Relaxed structures from a DFT study of interstitial H near the interface of amorphous Al2O3 on SnO(001)

They can include metastable forms and reference structures, such as a clean host or a free molecule. Learned potentials proposed many of the starting structures, and made any amorphous part.

A periodic cell (Al100HO246Sn96, charge +1), relaxed in HSE06+D3(BJ):
443
Lattice="10.7281 10.7281 0 -10.7281 10.7281 0 0 0 28.4067" pbc="T T T"
Sn 1.749 2.057 1.736
Sn -0.774 4.742 1.67
Sn 4.542 4.657 1.69
Sn -3.574 7.387 1.676
Sn 7.155 7.387 1.676
Sn -1.031 10.123 1.697
Sn 9.698 10.121 1.695
Sn -3.636 12.704 1.696
Sn 7.09 12.705 1.698
Sn 1.75 12.785 1.74
Sn 4.541 15.385 1.691
Sn -0.773 15.469 1.671
Sn 1.822 7.487 1.874
Sn -6.442 10.027 1.884
Sn 4.287 10.029 1.893
Sn 1.823 18.213 1.866
O -2.173 3.369 2.719
O -2.172 14.097 2.721
O 0.297 0.766 2.837
O -4.802 5.975 2.847
O 5.925 5.974 2.848
O -2.116 6.055 2.806
O 3.237 6.079 2.805
O -5.026 8.655 2.835
O 5.702 8.655 2.84
O 0.297 11.494 2.843
O -2.117 16.783 2.807
O 3.239 16.804 2.808
O 3.193 3.382 2.906
O 0.578 6.144 2.912
O -2.333 8.739 2.906
O 8.396 8.739 2.905
O 0.342 8.824 2.855
O -5.083 11.336 2.868
O 5.646 11.337 2.874
O -4.855 14.017 2.934
O 5.873 14.017 2.938
O 3.193 14.109 2.909
O 0.578 16.872 2.911
O 0.342 19.551 2.85
O 0.499 3.447 2.96
O -7.768 11.432 2.985
O -2.406 11.433 2.963
O 2.961 11.432 2.991
O 8.323 11.433 2.96
O 0.499 14.175 2.963
O -7.706 8.729 3.163
O 3.021 8.729 3.167
Sn -0.958 2.078 3.997
Sn -3.47 4.672 3.955
Sn 1.871 4.732 4.033
Sn -0.919 7.418 4
Sn -3.683 10.044 4.03
Sn 7.049 10.044 4.031
Sn -0.959 12.807 4
Sn -3.47 15.399 3.955
Sn 1.871 15.462 4.034
Sn -0.916 18.146 3.998
Sn -6.206 7.308 4.051
Sn 4.523 7.305 4.052
Sn -9.123 10.143 4.095
Sn 1.603 10.146 4.099
Sn -6.286 12.751 4.057
Sn 4.442 12.753 4.062
Sn 1.774 1.975 6.517
Sn -0.795 4.643 6.502
Sn 4.571 4.631 6.511
Sn -3.544 7.314 6.509
Sn 1.818 7.339 6.511
Sn 7.186 7.311 6.507
Sn -6.347 9.997 6.521
Sn -0.987 10.004 6.514
Sn 4.384 10.001 6.516
Sn 9.746 10.004 6.512
Sn -3.593 12.673 6.508
Sn 1.773 12.708 6.519
Sn 7.136 12.674 6.509
Sn -0.794 15.37 6.503
Sn 4.569 15.364 6.515
Sn 1.823 18.071 6.517
O 0.354 0.629 7.614
O -2.16 3.285 7.597
O 3.203 3.304 7.625
O -2.124 5.97 7.626
O 3.241 5.988 7.617
O -4.972 8.646 7.607
O 5.757 8.645 7.601
O 0.384 8.674 7.613
O -5.016 11.324 7.632
O 5.715 11.325 7.632
O 0.353 11.356 7.616
O -2.16 14.012 7.596
O 3.2 14.037 7.627
O -2.124 16.696 7.626
O 3.242 16.719 7.625
O 0.387 19.404 7.617
O 0.514 3.31 7.721
O -4.801 5.965 7.691
O 0.566 5.993 7.682
O 5.926 5.964 7.691
O -2.29 8.648 7.722
O 8.442 8.645 7.717
O -7.649 8.668 7.747
O 3.077 8.667 7.731
O -2.336 11.335 7.704
O 8.395 11.334 7.702
O -7.698 11.353 7.694
O 3.03 11.355 7.689
O -4.843 14.008 7.715
O 0.512 14.039 7.724
O 5.885 14.01 7.715
O 0.566 16.723 7.682
Sn -0.908 1.949 8.779
Sn -3.47 4.622 8.783
Sn 1.89 4.646 8.783
Sn -6.219 7.312 8.793
Sn -0.862 7.312 8.788
Sn 4.506 7.312 8.78
Sn -9.027 10.01 8.794
Sn -3.664 9.986 8.795
Sn 1.701 10.008 8.784
Sn 7.068 9.984 8.789
Sn -6.268 12.675 8.793
Sn -0.91 12.677 8.78
Sn 4.461 12.679 8.792
Sn -3.469 15.348 8.782
Sn 1.888 15.378 8.788
Sn -0.86 18.04 8.787
Sn 1.801 1.85 11.244
Sn -0.765 4.478 11.232
Sn 1.891 7.251 11.219
Sn 1.81 12.596 11.228
Sn -0.767 15.204 11.23
Sn -3.565 7.279 11.296
Sn 7.172 7.265 11.269
Sn -0.992 9.945 11.276
Sn -6.331 9.955 11.34
Sn 4.404 9.986 11.27
Sn 9.754 9.95 11.267
Sn -3.579 12.605 11.309
Sn 7.149 12.607 11.296
Sn -6.082 15.297 11.255
Sn 4.645 15.316 11.255
Sn 1.914 17.994 11.272
O 0.345 0.535 12.338
O -2.052 5.872 12.344
O 3.259 13.948 12.275
O -7.461 13.956 12.288
O -2.078 16.591 12.331
O -2.117 3.185 12.374
O 0.629 5.885 12.401
O 3.307 5.931 12.356
O 0.394 8.544 12.352
O -4.937 8.633 12.421
O 3.091 8.606 12.446
O 5.773 8.629 12.365
O 0.356 11.237 12.354
O 5.718 11.296 12.432
O -2.119 13.913 12.391
O 0.61 16.615 12.395
O 3.299 16.647 12.374
O 0.38 19.286 12.37
O 0.57 3.194 12.466
O -4.736 5.928 12.478
O -2.345 11.216 12.473
O 8.382 11.212 12.469
O -7.704 11.298 12.509
O -5.014 11.308 12.456
O 3.028 11.29 12.467
O 0.562 13.91 12.451
O -4.799 13.999 12.515
O 5.927 13.982 12.503
O -4.76 16.693 12.516
O -2.249 8.518 12.6
O 8.454 8.51 12.561
O -7.641 8.604 12.564
Sn -0.805 7.178 13.347
Sn -0.827 17.909 13.338
Sn 1.976 4.511 13.49
Sn 4.523 7.274 13.521
Sn 1.975 15.237 13.489
Sn -0.862 1.872 13.594
Sn -3.435 4.552 13.595
Sn -3.66 9.948 13.634
Sn 7.058 9.943 13.6
Sn -9.028 9.958 13.627
Sn 1.71 9.954 13.553
Sn -0.853 12.605 13.601
Sn -6.271 12.656 13.617
Sn 4.461 12.657 13.611
Sn -3.425 15.281 13.607
Sn -6.202 7.243 13.65
O -0.267 15.292 15.62
O -0.213 4.565 15.67
H 3.763 8.214 15.822
Al -0.31 6.509 15.883
Al -0.351 17.252 15.872
O 1.537 6.263 16.115
O 1.481 16.996 16.05
O -7.667 8.798 16.433
O 3.218 8.667 16.496
Al 1.342 15.277 16.532
Al 1.387 4.527 16.578
O 0.145 8.233 16.683
O 0.072 18.922 16.669
O -1.745 6.062 16.948
O -1.811 16.782 16.913
O 2.607 3.472 17.048
O 2.552 14.222 17.001
Al 1.851 18.447 16.951
Al 1.833 7.686 17.051
Al -1.21 15.112 17.1
Al -1.166 4.385 17.152
O 0.562 1.643 17.332
O -1.842 10.764 17.323
O 8.894 10.769 17.344
O 3.503 11.506 17.296
O 0.583 12.268 17.317
O -2.071 2.975 17.63
Al -6.867 9.764 17.599
Al 3.938 9.922 17.617
O -2.071 13.678 17.59
Al -0.855 9.299 17.665
Al 2.256 12.66 17.658
O -4.888 14.725 17.724
O 5.836 14.759 17.691
Al -0.872 20.003 17.667
Al -8.536 12.724 17.83
Al -1.019 1.516 17.919
O -7.354 11.407 17.909
Al -1.005 12.228 17.894
O -2.404 8.528 17.971
O 8.285 8.534 17.996
O -5.074 9.388 17.98
O 5.654 9.427 18.023
O 0.261 15.445 18.047
O 0.313 4.716 18.103
Al -3.394 10.196 18.193
Al 7.351 10.23 18.224
Al -2.359 6.844 18.406
Al -3.726 13.655 18.399
Al 6.974 13.701 18.412
Al -2.377 17.563 18.384
O -6.349 6.671 18.495
O 4.271 6.868 18.489
O 1.722 17.829 18.647
O 1.689 7.144 18.716
O -4.018 11.931 18.716
O 6.713 11.955 18.741
O -3.961 6.631 18.928
O -3.994 17.319 18.89
Al -4.983 5.138 19.032
Al -5.194 7.891 18.984
Al 5.565 7.897 18.991
O 2.857 9.55 18.983
O -7.657 9.296 19.124
Al -4.905 15.786 19.091
O -0.021 20.136 19.224
O -0.05 9.413 19.255
Al 0.494 5.91 19.43
Al 0.496 16.633 19.365
O -1.119 1.216 19.633
O -1.268 6.188 19.621
O -1.157 11.939 19.611
O 2.307 12.586 19.575
O -1.278 16.918 19.588
Al 3.258 6.205 19.719
O -8.514 12.669 19.69
Al 3.236 16.872 19.684
O -3.65 4.073 19.835
Al -7.714 10.989 19.827
O -3.594 14.757 19.843
Al 1.59 19.28 19.936
Al 1.525 8.588 19.961
O -3.066 10.085 19.979
O 7.694 10.113 20.002
Al 2.916 10.971 20.074
O 1.905 15.707 20.135
O 1.92 5.042 20.221
O 4.594 5.183 20.409
O 4.562 15.859 20.428
Al -1.232 10.06 20.477
Al 9.558 10.07 20.476
Al -4.312 11.48 20.482
Al 6.432 11.486 20.503
O -5.061 8.378 20.711
O 5.701 8.394 20.711
O -6.17 11.309 20.658
O 4.541 11.277 20.695
Al 2.122 13.992 20.703
Al 2.102 3.311 20.808
O 0.538 7.28 20.831
O 0.546 17.974 20.778
O 3.008 7.421 21.027
O 2.984 18.058 21.032
Al -0.733 2.007 21.107
O -8.844 9.976 21.086
Al -0.74 12.719 21.077
O 1.88 9.95 21.172
O -1.814 8.451 21.331
O -1.78 19.182 21.327
Al -1.336 6.67 21.397
O -4.475 12.998 21.438
O 6.244 13 21.436
Al -1.306 17.392 21.366
Al -3.526 8.982 21.544
O 0.603 13.737 21.496
O 0.575 3.066 21.585
Al -3.484 3.869 21.596
Al 7.244 8.997 21.554
Al -3.459 14.572 21.618
O -1.881 3.133 21.834
O -0.657 11.1 21.837
O -1.857 13.844 21.842
O -7.143 13.908 21.775
O 3.549 13.865 21.758
O -2.872 5.785 21.924
Al -6.284 7.897 21.913
Al 4.482 7.923 21.928
O 10.071 11.114 21.858
O -2.852 16.512 21.907
Al -6.106 12.517 21.968
Al 4.632 12.521 21.993
Al 1.469 6.404 22.108
O -3.881 10.658 22.108
O 6.84 10.661 22.125
Al 1.486 17.137 22.081
Al 4.35 4.837 22.218
Al 4.325 15.548 22.209
O -0.137 16.277 22.332
O -0.159 5.569 22.356
O -5.755 6.466 22.723
O 4.994 6.476 22.717
Al -8.64 9.46 22.742
Al 2.098 9.413 22.827
Al -0.628 3.889 22.931
O 2.643 5.281 22.898
Al -0.597 14.605 22.917
O 2.627 15.991 22.892
O -6.882 9.193 22.96
O 3.861 9.195 22.991
O -4.714 15.036 23.004
O 5.989 15.02 23.006
Al -4.022 6.331 23.148
O -3.851 8.216 23.1
O 6.894 8.217 23.099
Al -3.995 17.055 23.14
O 1.487 18.553 23.226
O 1.496 7.794 23.276
O -6.35 11.792 23.547
Al -0.232 0.552 23.582
Al -3.363 11.323 23.616
Al -0.223 11.282 23.558
Al 7.367 11.322 23.632
O 4.383 11.792 23.568
O -9.364 10.593 23.837
O -0.233 2.283 23.906
O 1.357 10.578 23.862
O -0.171 13.012 23.877
O -1.796 10.68 24.11
O 8.925 10.657 24.117
O -3.449 12.982 24.119
O 7.278 12.98 24.13
O -1.621 4.378 24.343
O -1.607 15.089 24.325
Al -6.072 9.953 24.352
Al 4.667 9.957 24.384
Al 2.66 4.803 24.629
O -6.736 14.375 24.633
O 3.984 14.37 24.644
Al 2.654 15.533 24.624
Al -4.878 14.055 24.675
Al 5.848 14.056 24.68
O -3.602 6.607 24.846
O -4.328 10.377 24.818
O 6.405 10.376 24.836
O -3.591 17.331 24.842
Al -3.813 8.416 24.902
Al 6.925 8.412 24.905
Al 1.446 18.15 24.934
Al 1.452 7.402 24.986
Al -7.004 12.529 25.086
Al 3.724 12.533 25.106
O 1.067 4.284 25.174
O 1.071 15.009 25.188
O -5.605 8.388 25.254
O 5.134 8.382 25.266
Al -2.352 2.969 25.424
O 2.897 6.399 25.434
Al -2.356 13.695 25.422
O 2.886 17.142 25.403
O -0.062 17.422 25.441
Al 0.486 2.534 25.546
O -0.062 6.691 25.479
Al 0.491 13.256 25.545
O -7.133 10.599 25.622
O 3.594 10.595 25.643
Al -0.655 5.004 25.7
O -8.645 12.542 25.684
O 2.085 12.537 25.707
Al -0.645 15.728 25.681
O 1.437 8.881 25.829
Al -9.051 10.704 25.796
Al 1.673 10.704 25.825
O 1.43 19.615 25.804
O -0.054 0.555 25.91
O -3.759 4.005 25.896
Al -1.656 10.576 25.893
Al 9.072 10.568 25.899
O -0.056 11.291 25.929
O -5.445 12.744 25.879
O 5.285 12.745 25.894
O -3.757 14.734 25.89
O -2.267 8.838 26.007
O 8.464 8.829 26.013
Al -3.68 5.689 26.345
Al -6.419 7.191 26.299
Al 4.323 7.19 26.32
Al -3.666 16.415 26.343
O -0.876 3.295 26.436
Al -4.427 11.446 26.419
Al 6.307 11.451 26.437
O -2.724 11.886 26.412
O 8.012 11.883 26.423
O -0.878 14.015 26.422
Al -1.148 7.529 26.671
Al -1.134 18.249 26.652
O -1.955 16.671 26.838
O -1.973 5.953 26.852
O -5.195 6.203 26.987
O 5.555 6.207 26.999
O -7.314 8.224 27.431
O 3.421 8.223 27.448
Al -6.861 9.978 27.388
Al 3.869 9.979 27.411
Al 1.589 8.668 27.628
O -5.222 10.487 27.58
O 5.51 10.489 27.593
Al 1.59 19.398 27.599
O -8.614 10.392 27.668
O 2.114 10.39 27.691
O -0.066 8.135 27.879
O -0.056 18.852 27.864

A periodic cell (Al100HO246Sn96, net moment 1 μB), relaxed in HSE06+D3(BJ):
443
Lattice="10.7281 10.7281 0 -10.7281 10.7281 0 0 0 28.4067" pbc="T T T"
Sn 4.55 4.585 1.714
Sn -0.773 4.69 1.694
Sn -3.567 7.321 1.701
Sn 7.161 7.32 1.702
Sn -1.027 10.075 1.716
Sn 9.701 10.075 1.717
Sn -3.629 12.64 1.725
Sn 7.099 12.64 1.724
Sn 4.55 15.312 1.715
Sn -0.773 15.418 1.695
Sn 1.755 2.003 1.757
Sn 1.755 12.731 1.757
Sn 1.829 7.428 1.867
Sn -6.428 9.959 1.895
Sn 4.3 9.959 1.895
Sn 1.829 18.156 1.868
O -2.168 3.315 2.745
O -2.167 14.043 2.745
O -2.112 6 2.842
O 3.244 6.009 2.815
O -2.112 16.729 2.843
O 3.244 16.736 2.816
O 0.304 0.719 2.864
O 3.199 3.315 2.935
O -4.796 5.9 2.868
O 0.583 6.097 2.928
O -5.018 8.581 2.86
O 5.71 8.58 2.86
O -2.325 8.685 2.922
O 8.403 8.685 2.922
O 0.351 8.776 2.857
O -5.072 11.263 2.892
O 5.656 11.263 2.892
O 0.304 11.448 2.862
O 3.199 14.043 2.936
O -4.796 16.628 2.869
O 0.583 16.826 2.93
O 0.351 19.504 2.858
O 0.504 3.402 2.98
O -7.76 11.365 2.996
O -2.398 11.379 2.999
O 2.969 11.366 2.995
O 8.33 11.379 3
O -4.851 13.944 2.967
O 5.876 13.944 2.966
O 0.504 14.13 2.98
O -7.699 8.661 3.176
O 3.029 8.662 3.176
Sn -0.95 2.028 4.025
Sn -3.467 4.607 3.984
Sn -0.905 7.37 4.018
Sn -0.95 12.755 4.025
Sn -3.467 15.335 3.985
Sn -0.905 18.098 4.019
Sn 1.878 4.681 4.051
Sn -6.207 7.239 4.069
Sn 4.521 7.239 4.069
Sn -3.675 9.979 4.056
Sn 7.053 9.979 4.056
Sn -9.114 10.083 4.109
Sn 1.615 10.083 4.108
Sn -6.283 12.678 4.082
Sn 4.445 12.677 4.082
Sn 1.878 15.409 4.052
Sn 1.778 1.918 6.546
Sn -0.788 4.595 6.53
Sn -3.536 7.241 6.537
Sn 7.189 7.242 6.537
Sn 1.828 7.282 6.541
Sn -6.342 9.915 6.548
Sn 4.387 9.912 6.548
Sn -0.981 9.954 6.54
Sn 9.747 9.958 6.542
Sn -3.59 12.602 6.539
Sn 1.78 12.646 6.546
Sn 7.14 12.6 6.539
Sn -6.152 15.278 6.542
Sn -0.789 15.323 6.531
Sn 4.575 15.276 6.544
Sn 1.829 18.011 6.543
O 0.355 0.586 7.646
O -2.156 3.23 7.608
O 3.248 5.912 7.633
O -4.967 8.557 7.634
O 0.391 8.631 7.635
O 5.761 8.557 7.639
O 0.357 11.314 7.641
O -2.156 13.958 7.611
O 3.248 16.64 7.636
O 0.39 19.359 7.635
O 3.207 3.229 7.665
O 0.519 3.269 7.742
O -4.792 5.873 7.708
O -2.116 5.914 7.664
O 0.573 5.951 7.712
O -2.282 8.59 7.737
O 8.445 8.593 7.737
O -5.012 11.237 7.654
O 5.718 11.234 7.654
O -7.697 11.276 7.707
O -2.332 11.278 7.739
O 3.034 11.277 7.705
O 8.395 11.28 7.744
O 0.52 13.996 7.743
O 3.208 13.956 7.67
O -4.793 16.602 7.709
O -2.115 16.645 7.663
O 0.572 16.681 7.716
O -7.644 8.591 7.782
O 3.083 8.592 7.781
O -4.839 13.921 7.753
O 5.889 13.918 7.751
Sn -0.906 1.904 8.811
Sn -3.463 4.548 8.811
Sn 1.896 4.59 8.815
Sn -6.213 7.226 8.818
Sn 4.512 7.225 8.821
Sn -0.853 7.264 8.818
Sn -9.023 9.95 8.822
Sn -3.659 9.912 8.823
Sn 1.705 9.949 8.819
Sn 7.07 9.913 8.826
Sn -6.266 12.591 8.827
Sn -0.905 12.629 8.807
Sn 4.465 12.588 8.826
Sn -3.464 15.277 8.813
Sn 1.895 15.318 8.818
Sn -0.854 17.994 8.814
Sn -0.763 15.161 11.247
Sn -0.754 4.443 11.261
Sn -3.564 7.189 11.313
Sn 1.929 7.204 11.303
Sn 7.162 7.18 11.32
Sn -0.982 9.911 11.294
Sn 9.757 9.91 11.307
Sn -8.928 12.523 11.282
Sn -3.586 12.525 11.338
Sn 1.81 12.525 11.27
Sn -6.07 15.215 11.305
Sn 4.653 15.21 11.298
Sn 1.94 17.941 11.291
Sn 4.38 9.847 11.379
Sn -6.334 9.853 11.368
Sn 7.151 12.532 11.358
O -7.456 13.858 12.342
O 3.266 13.865 12.331
O 0.325 0.517 12.393
O -2.106 3.138 12.396
O -2.048 5.824 12.37
O 3.312 5.83 12.387
O 0.636 5.863 12.434
O -4.937 8.518 12.447
O 0.387 8.531 12.373
O 0.336 11.235 12.36
O -2.115 13.855 12.377
O -2.06 16.533 12.366
O 0.63 16.593 12.407
O 3.314 16.565 12.377
O 0.42 19.269 12.369
O 0.577 3.171 12.487
O -4.725 5.814 12.498
O 5.779 8.538 12.508
O -7.715 11.201 12.511
O -5.024 11.192 12.474
O -2.354 11.16 12.511
O 3.017 11.193 12.507
O 5.702 11.179 12.472
O 0.569 13.893 12.469
O -4.734 16.554 12.523
O -2.21 19.176 12.486
O -7.624 8.513 12.618
O -2.259 8.469 12.58
O 3.082 8.502 12.631
O 8.354 11.169 12.588
O -4.796 13.874 12.57
O 5.935 13.862 12.581
Sn -0.804 17.878 13.34
Sn -0.81 7.153 13.363
Sn 1.987 4.459 13.527
Sn 1.98 15.186 13.512
Sn -3.416 4.48 13.637
Sn 7.039 9.904 13.637
Sn -6.269 12.553 13.65
Sn -0.858 12.565 13.616
Sn -3.414 15.2 13.635
Sn -0.843 1.86 13.652
Sn -6.193 7.149 13.681
Sn 4.52 7.135 13.708
Sn -9.026 9.895 13.658
Sn -3.658 9.859 13.651
Sn 1.689 9.898 13.652
Sn 4.463 12.554 13.674
H 6.363 10.934 15.05
O -0.235 4.574 15.644
O -0.239 15.3 15.638
Al -0.317 6.535 15.896
Al -0.322 17.262 15.882
O 1.516 6.275 16.072
O 1.512 17.001 16.065
O -7.643 8.812 16.426
O 3.087 8.815 16.422
Al 1.369 15.28 16.544
Al 1.374 4.553 16.55
O 0.105 8.214 16.67
O 0.101 18.941 16.662
O -1.778 6.072 16.926
O -1.78 16.8 16.919
O 2.583 3.485 17.025
Al 1.881 7.738 16.96
O 2.579 14.211 17.015
Al 1.876 18.463 16.955
Al -1.184 4.402 17.124
Al -1.187 15.13 17.119
O 0.553 1.63 17.324
O -1.843 10.788 17.318
O 8.886 10.788 17.311
O 0.553 12.354 17.325
O -2.085 2.993 17.602
Al -0.858 9.306 17.648
Al -6.864 9.796 17.592
Al 3.868 9.802 17.587
O -2.086 13.72 17.601
Al -0.861 20.033 17.642
O -4.909 14.779 17.681
O 5.817 14.782 17.679
Al -8.55 12.742 17.817
Al 2.178 12.743 17.814
Al -1.037 1.534 17.895
O -7.351 11.439 17.895
O 3.378 11.442 17.894
Al -1.036 12.262 17.899
O -2.417 8.555 17.97
O 8.307 8.556 17.962
O -5.075 9.421 17.98
O 5.652 9.42 17.979
O 0.294 4.734 18.071
O 0.291 15.46 18.066
Al -3.393 10.229 18.192
Al 7.33 10.236 18.184
Al -2.366 6.865 18.386
Al -3.761 13.722 18.392
Al 6.964 13.723 18.387
Al -2.367 17.594 18.379
O -6.357 6.706 18.494
O 4.371 6.705 18.494
O 1.731 7.126 18.656
O -4.017 11.978 18.708
O 6.711 11.98 18.707
O 1.729 17.854 18.652
O -3.968 6.651 18.913
O -3.967 17.378 18.91
Al -4.991 5.16 19.022
Al -5.189 7.919 18.976
Al 5.539 7.919 18.975
Al -4.99 15.888 19.022
O -7.672 9.333 19.109
O 3.055 9.335 19.103
O -0.022 9.447 19.215
O -0.024 20.174 19.209
Al 0.5 5.944 19.378
Al 0.499 16.671 19.374
O -1.145 1.246 19.612
O -1.268 6.213 19.592
O -1.145 11.975 19.616
O -1.269 16.943 19.587
Al 3.235 6.185 19.697
O -8.523 12.692 19.677
O 2.206 12.694 19.675
Al 3.234 16.913 19.696
O -3.654 4.097 19.813
Al -7.716 11.023 19.818
Al 3.013 11.025 19.814
O -3.652 14.826 19.815
Al 1.582 8.598 19.931
Al 1.579 19.325 19.929
O -3.053 10.13 19.973
O 7.674 10.13 19.967
O 1.892 5.041 20.198
O 1.891 15.768 20.194
O 4.562 5.164 20.427
Al 9.533 10.099 20.449
O 4.561 15.891 20.426
Al -1.193 10.098 20.454
Al -4.308 11.521 20.471
Al 6.421 11.522 20.469
O -6.17 11.336 20.648
O 4.559 11.337 20.646
O -5.048 8.411 20.701
O 5.68 8.411 20.7
Al 2.093 3.329 20.802
O 0.544 7.302 20.778
Al 2.093 14.058 20.801
O 0.543 18.029 20.776
O 2.992 7.379 21.033
O 2.991 18.105 21.033
Al -0.748 2.037 21.081
O -8.842 10.016 21.08
O 1.89 10.017 21.08
Al -0.747 12.765 21.085
O -1.796 8.488 21.309
O -1.796 19.217 21.305
Al -1.319 6.704 21.364
O -4.485 13.035 21.426
O 6.243 13.035 21.426
Al -1.32 17.433 21.36
Al -3.507 9.023 21.528
Al 7.222 9.023 21.525
O 0.565 3.082 21.577
Al -3.488 3.898 21.576
O 0.565 13.81 21.578
Al -3.487 14.626 21.577
O -1.885 3.166 21.818
O -0.667 11.143 21.836
O 10.059 11.143 21.832
O -7.172 13.915 21.795
O -1.885 13.894 21.82
O 3.556 13.915 21.794
O -2.864 5.822 21.899
Al -6.272 7.937 21.906
Al 4.457 7.938 21.906
O -2.864 16.551 21.898
Al -6.11 12.543 21.96
Al 4.618 12.542 21.959
Al 1.483 6.446 22.068
O -3.886 10.693 22.101
O 6.845 10.694 22.098
Al 1.481 17.174 22.067
Al 4.335 4.859 22.214
Al 4.334 15.587 22.213
O -0.152 5.607 22.336
O -0.153 16.336 22.335
O -5.746 6.505 22.719
O 4.983 6.506 22.719
Al -8.638 9.493 22.733
Al 2.092 9.493 22.733
Al -0.625 3.926 22.904
O 2.626 5.306 22.891
Al -0.625 14.655 22.904
O 2.624 16.033 22.89
O -6.879 9.229 22.955
O 3.851 9.229 22.955
O -4.724 15.064 23
O 6.004 15.064 22.999
Al -4.008 6.363 23.129
O -3.836 8.253 23.086
O 6.893 8.254 23.084
Al -4.007 17.092 23.129
O 1.49 7.861 23.221
O 1.489 18.588 23.22
Al -0.235 0.586 23.547
O -6.345 11.82 23.544
O 4.383 11.82 23.544
Al -0.235 11.314 23.552
Al -3.361 11.353 23.607
Al 7.368 11.353 23.605
O -9.372 10.623 23.827
O 1.357 10.623 23.828
O -0.238 2.312 23.9
O -0.238 13.041 23.9
O -1.8 10.695 24.105
O 8.929 10.695 24.104
O -3.447 13.009 24.116
O 7.281 13.009 24.115
O -1.614 4.412 24.323
Al -6.069 9.991 24.342
Al 4.66 9.992 24.342
O -1.614 15.141 24.323
Al 2.652 4.837 24.617
O -6.74 14.409 24.635
O 3.988 14.409 24.634
Al 2.652 15.565 24.616
Al -4.876 14.089 24.662
Al 5.853 14.089 24.661
O -3.594 6.642 24.831
O -4.326 10.408 24.814
O 6.403 10.409 24.812
O -3.593 17.371 24.831
Al 1.449 7.454 24.924
Al -3.806 8.449 24.887
Al 6.922 8.45 24.885
Al 1.448 18.182 24.924
Al -7.003 12.567 25.078
Al 3.724 12.567 25.077
O 1.069 4.31 25.181
O -5.6 8.421 25.247
O 5.129 8.421 25.246
O 1.069 15.038 25.18
Al -2.347 3.005 25.399
O 2.888 6.444 25.399
O -0.056 6.728 25.442
Al -2.347 13.733 25.4
O 2.888 17.172 25.399
O -0.056 17.456 25.442
Al 0.482 2.558 25.539
Al 0.482 13.287 25.539
O -7.136 10.626 25.614
O 3.592 10.626 25.613
Al -0.645 5.036 25.677
O -8.645 12.569 25.676
O 2.083 12.57 25.676
Al -0.645 15.765 25.678
O 1.429 8.919 25.796
Al -9.055 10.736 25.785
Al 1.674 10.736 25.785
O 1.429 19.647 25.795
O -0.053 0.588 25.925
O -3.754 4.038 25.879
Al -1.656 10.605 25.886
Al 9.073 10.606 25.885
O -0.053 11.315 25.923
O -5.445 12.776 25.872
O 5.283 12.776 25.871
O -3.754 14.766 25.879
O -2.261 8.865 26.004
O 8.467 8.866 26.004
Al -3.669 5.721 26.328
Al -6.412 7.218 26.286
Al 4.316 7.219 26.286
Al -3.669 16.45 26.328
O -0.881 3.327 26.422
Al -4.426 11.479 26.413
Al 6.302 11.479 26.412
O -2.722 11.91 26.415
O 8.006 11.91 26.413
O -0.88 14.055 26.422
Al -1.133 7.558 26.646
Al -1.133 18.286 26.646
O -1.959 5.983 26.832
O -1.959 16.712 26.833
O -5.185 6.235 26.976
O 5.544 6.236 26.975
O -7.314 8.247 27.421
O 3.415 8.248 27.42
Al -6.86 10.002 27.368
Al 3.869 10.002 27.368
Al 1.594 8.697 27.583
O -5.23 10.528 27.579
O 5.499 10.529 27.578
Al 1.594 19.425 27.583
O -8.606 10.414 27.669
O 2.122 10.415 27.669
O -0.047 8.149 27.862
O -0.047 18.877 27.863
